Calculated properties

1. H* on Ru(0001) with 9.8 pre-adsorbed H* per nm², surface cell area 1.02 nm²: rev-vdW-DF2 adsorbate net charge from Bader charge analysis -0.23 e, change in surface work function after adsorption -0.01 eV, ω_max of the adsorbate (harmonic) 1124 cm^-1
2. AgCl(100), reaction Ag(HCOO)* → Ag vacancy + Ag(HCOO)(g) at a top Ag atom (originally bonded to 4 Cl), 1.81 nm² surface cell: ωB97M-V//r2SCAN+rVV10 (remark: not checked against measurements; the whole slab distorted, so it may not be the real surface) energy change on desorption of the etch product 2.76 eV
3. gaseous Rh(C2H4)2, name: bis(ethylene)rhodium: B2GP-PLYP-D3(BJ)//ωB97X-D3(BJ) (remark: not checked against measurements; this method's vertical and adiabatic electronic energies are in an impossible order, so at least one is poor) vertical electron affinity (VEA) 1.38 eV, AEA 1.31 eV
4. CaF2(111), reaction Ca(OCH3)* + F* + CH3OH(g) → Ca(OCH3)2* + HF(g) at a top Ca atom (originally bonded to 7 F), 1.52 nm² cell: ωB97M-V//r2SCAN+rVV10 (remark: not checked against measurements) ligand uptake energy (negative = exothermic) 0.78 eV
5. a bilayer of HfSSe (S-Hf-Se from the bottom) on SnS2 in AbC CaB stacking, sites lettered from the bottom, anions in capitals, strained to a common lattice: rev-vdW-DF2 (remark: not checked against measurements; sensitive to the choice of valence shells) total energy referenced to the AbC AbC stacking order 77.46 meV per unit cell, interlayer separation measured between the facing planes of atoms 3.568 angstrom
6. (101)-oriented alpha-cristobalite SiO2 with 4.9 Q3 Si-OH surface sites per nm², band of the Hf-N stretch of NH2 bonded to Hf and N (one mode per cell) at the reacting site after the step O-HfCl3* + N2H4 → O-HfCl2(NHNH2)* + HCl (earlier: HfCl4 binds at O-H and loses Cl as HCl), cell area 1.6 nm²: rev-vdW-DF2 (remark: not checked against measurements; the product may have lower forms; less sure, as it couples to atoms that were held) infrared intensity per cell for polarization perpendicular to the surface 24 km/mol
7. amorphous In-Zn-O with In:Zn = 5:1, O atom (bonded to 4 In; 3.34 Å from the defect) at interstitial H (charge -1; as a hydroxyl; nearest metals Zn at 2.5 Å, In at 2.7 Å, In at 2.9 Å, In at 2.9 Å and In at 3.1 Å): LAK on r2SCAN geometries (remark: such values missed their lab check; a learned potential made the glass; it may ionize in a larger cell; metals trap two of the electrons, and in HSE06 such forms are almost never as stable as charge +1; includes a lasting rearrangement of the glass) ¹⁷O quadrupolar coupling constant C_Q 1.61 MHz
8. Ir in place of one Si atom 5.0 Å below the Si/Ti-terminated TiSi(210) surface, axes b < c < a: rev-vdW-DF2 (remark: this method missed its lab check on pure metals) ΔE_sub (Ir from Ir(s), Si to Si(s)) 0.76 eV